| Formula | Symmetry | Method | Remark | Top optical phonon [cm⁻¹] |
|---|---|---|---|---|
| CoNiSn2 intermetallic | No. 164 | MACE-MPA-0 (machine-learned potential) | without LO-TO splitting | 207 |
| strontium hafnium lead oxide Sr2HfPbO6 | No. 83 | MACE-MPA-0+D3(BJ) (machine-learned potential) | without LO-TO splitting | 697 |